Calculated properties

| Compound | Symmetry | Case | Theory | Remark | Electron effective mass m* [m_e] |
|---|---|---|---|---|---|
| ZnHgS2 | P3m1, trigonal | - | GGA-PBE | - | 0.08 |
| Zr3GeSi2N8 | Pm, monoclinic | - | RPBE | - | 0.46 |
| HfZrSe4 | P21/m | -2% uniaxial strain along [100] | GGA-PBE | - | 0.36 |
| TaPb2ScO6 | Pmm2, orthorhombic | uniaxial strain ∥ [100]: -3%, transverse dimensions constant | GGA-PBE | - | 0.34 |
| Al2YLaO6 | I-42m, tetragonal | at 1.5 gigapascals | r²SCAN | - | 0.62 |
| CuP2SbSe6 | P-31c, trigonal | (11-20) in-plane biaxial strain of -0.8% | GLLB-SC | - | 0.18 |
| GaInO3 | C2/m, monoclinic | at the lattice parameters of InAlO3 | GGA-PBEsol | - | 0.20 |
| InScY6N8 | P2/m, monoclinic | - | WC | - | 0.23 |
| β-chromium phosphate | Cmcm, orthorhombic | (001) in-plane biaxial strain of -3% | GGA-PBEsol | not the ground state | 1.34 |
| MoWS4 | P-6m2, hexagonal | (0001) in-plane biaxial strain of +1.2% | PBEsol+SOC | doubtful | 0.65 |
| Be2KBO3F2 | R32, rhombohedral | at 5 gigapascals | GGA-PBEsol | - | 0.57 |
| Sn2CdMgO6 | R3, rhombohedral | - | r²SCAN | - | 0.26 |
| rutile zinc fluoride | - | -0.8% uniaxial deformation along [100] | mBJ | - | 0.57 |
| ZnCdGaAl3O8 | R3m | +1.5% biaxial strain in the (0001) plane, other dimensions held | r²SCAN | - | 0.31 |
| Sc3GaCdZnO8 | R3m, rhombohedral | - | GGA-PBEsol | - | 0.32 |
| SrPbTi2O6 | Pmm2 | +4.5% shear strain between [001] and [100] | r²SCAN | doubtful | 0.80 |
| Cd2Mg2Se3Te | Pmm2, orthorhombic | - | GGA-PBE | - | 0.13 |
| ScLuO3 | P3m1 | - | GGA-PBEsol | - | 0.99 |
| rock salt cesium fluoride | Fm-3m, cubic | at 3 gigapascals | r2SCAN+rVV10 | - | 0.55 |
| AgLi4Cl5 | R-3m, rhombohedral | - | DFT-LDA | - | 0.63 |
| LiKH2S2 | P-4m2, tetragonal | - | BLYP | - | 0.52 |
| Sn3ZnO4 | P4mm, tetragonal | at the lattice parameters of CdSn3O4 | PBE+D3(BJ) | - | 0.49 |
| InGa4P5 | I-4 | - | r²SCAN | doubtful | 0.33 |
| Pb2SSe | Amm2, orthorhombic | - | r2SCAN+rVV10 | doubtful | 0.18 |
| Sc2Cu2S3Se | C2, monoclinic | at 0.5 gigapascals | GGA-PBEsol | - | 0.93 |
| Hf2N2S | P6_3/mmc, hexagonal | (0001) in-plane biaxial strain of -1.5% | RPBE | - | 0.42 |
| AlSc2B3N6 | P-6, hexagonal | - | PBE+D3(BJ) | - | 1.23 |
| thenardite (sodium sulfate) | - | (001) in-plane biaxial strain of +3% | r²SCAN | - | 0.53 |
| SnSi5C6 | P3m1, trigonal | at 6 gigapascals | PW91 | - | 0.42 |
| lithium hydroxide (LiOH) | P4/nmm, tetragonal | (001) in-plane biaxial strain of -1% | r²SCAN | - | 0.66 |
| Ta2ScLaO8 | Cm, monoclinic | +1% uniaxial deformation along [100] | GGA-PBEsol | - | 1.51 |
| PtSnS4 | P3m1, trigonal | (0001) in-plane biaxial strain of +1.6% | r2SCAN+D3(BJ) | - | 0.54 |